According to r²SCAN, Cr2FeSe4 (space group C2/m, #12) has a magnetic moment of 0.00 μB per atom.

According to HSE, AgCd2GaS4 (space group Cm, #8) has a magnetic moment of 0.00 μB per atom.

According to HSE, ordered Mg0.125Cd0.875O (space group P-6m2, #187) has a magnetic moment of 0.00 μB per atom.

At the r²SCAN level, Ir3Pa (space group Pm-3m, #221) shows a magnetic moment of 0.00 μB per atom.

According to r2SCAN+rVV10, NiPdSi2 (space group Pmc21) has a magnetic moment of 0.00 μB per atom.

According to HSE, La7Nb3W4O30 (space group P-1) has a magnetic moment of 0.00 μB per atom.

At the GGA-PBEsol level, Co3Ga2Nb2 (space group R3m, #160) shows a magnetic moment of 0.14 μB per atom.

At the r2SCAN+D4 level, Sb4Se4Si (space group P-3m1, #164) shows a magnetic moment of 0.00 μB per atom.